According to r2SCAN+rVV10//rev-vdW-DF2, the reaction P2* → 2 P* on Ni-terminated δ-Ni2Si(100) (axes b < a < c) (remark: not checked against measurements; the surface itself rearranges) has a ΔE$_{r}$ (each adsorbed species calculated separately) of -0.53 eV. According to RPBE//rev-vdW-DF2, the CCHCCHCH(C)O + O → CCHCCCH(C)O + OH reaction with all species adsorbed on Ru(10-15) (remark: not checked against measurements) has a ΔE$_{r}$ (each adsorbed species calculated separately) of 0.63 eV. At the HSE06-D3(BJ)//r2SCAN+rVV10 level, the reaction [C2H3O2]* + Mo(cht)(CO)3 → [C2H3O2]Mo(cht)(CO)2* + CO (Mo(cht)(CO)3 = tricarbonyl(cycloheptatriene)molybdenum) at a full inhibitor layer of acetic acid (bound by AcOH + OH* → C2H3O2* + H2O; 5.4 per nm²), less one molecule per cell, on amorphous Al2O3 with 7.2 OH per nm² (1.11 nm² cell) (remark: not checked against measurements; one patch of a glass that a learned potential made; the reference layer relaxed to a lower form; the slab has a lower form) shows an energy change of reaction from isolated reactants to adsorbed products of 0.32 eV and a reaction energy between isolated reactants and isolated products of 0.59 eV. According to ωB97M-V//r2SCAN+rVV10, the reaction O-[C5H10F3Si]* + Ru(EtCp)2 → O-Ru(EtCp)* + [C5H10F3Si]EtCp (Ru(EtCp)2 = bis(ethylcyclopentadienyl)ruthenium) at a full inhibitor layer of (dimethylamino)dimethyl(3,3,3-trifluoropropyl)silane (bound by SiMe2(C2H4CF3)(NMe2) + H* → SiC5H10F3* + C2H7N; 0.7 per nm²) on methyl-terminated amorphous SiO$_{2}$ with residual OH (2.8 Si-CH$_{3}$ and 1.4 OH per nm²), a model of SiOCH (1.45 nm² supercell) (remark: not checked against measurements; one patch of a glass that a learned potential made; the slab may have a lower form) has an energy change of reaction from isolated reactants to adsorbed products of 2.56 eV and a reaction energy between isolated reactants and isolated products of 3.82 eV.